{"compound": "GeNi3Te2", "space_group": "P63/mmc, #194", "system": "free-standing 2D crystal, 2 layers", "method": "HSE06+D3(BJ)", "E_vac − EF [eV]": 4.49}
{"compound": "IrPtSi(110)", "space_group": "F-43m, #216", "system": "6.0 Å film", "method": "DFT (PBEsol)", "E_vac − EF [eV]": 5.31}
{"compound": "BiO12Sc6(11-20)", "space_group": "R-3, #148", "system": "9.4 Å film", "method": "DFT (r2SCAN)", "E_vac − EF [eV]": 5.79}
{"compound": "AuGaMg2Sr(100)", "space_group": "I4mm, #107", "system": "4.4 Å film", "method": "DFT-LDA", "E_vac − EF [eV]": 3.15}
{"compound": "Hg2La(11-20)", "space_group": "P6/mmm, #191", "system": "12.5 Å film", "method": "DFT (PBEsol)", "E_vac − EF [eV]": 3.90}
{"compound": "Ge2V(100)", "space_group": "I4/mmm, #139", "system": "6.5 Å film", "method": "HSEsol", "E_vac − EF [eV]": 4.67}
{"compound": "GeHfTi(10-10)", "space_group": "P-62m, #189", "system": "6.1 Å film", "method": "DFT (PBEsol)", "E_vac − EF [eV]": 4.00}
{"compound": "Au2CoLa5(010)", "space_group": "Pbam, #55", "system": "12.4 Å film", "method": "vdW-DF-cx", "E_vac − EF [eV]": 1.89}